Calculations on Hf1 Sn2 Te6 (C2/m) with optPBE-vdW yield a ΔE_f of -0.32 eV per atom.
With WC, we obtain for Cl6 Cs2 Rb1 Rh1 (Fm-3m) (remark: doubtful: it includes the strain energy of another functional's geometry) a ΔE_f of -1.52 eV per atom.
With MACE-MPA-0 (machine-learned potential), we obtain for La5 Li1 S8 (I-4) a ΔE_f of -2.10 eV per atom.
With r2SCAN+D3(BJ), we obtain for Mg2 Se1 Te1 (P4/mmm) a ΔE_f of -1.19 eV per atom.
With vdW-DF-cx, we obtain for Ba1 O2 Zn1 (P3121) a ΔE_f of -2.30 eV per atom.
With OFR2, we obtain for B6 Y1 Zr2 (P6/mmm) a ΔE_f of -0.90 eV per atom.
With MACE-MPA-0 (machine-learned potential), we obtain for Ge2 Mg1 O6 Sn1 (R3) (remark: doubtful: it includes the strain energy of another functional's geometry) a ΔE_f of -1.86 eV per atom.
With GGA-PBEsol, we obtain for MgY2Cu (P4/mmm) a ΔE_f of -0.14 eV per atom.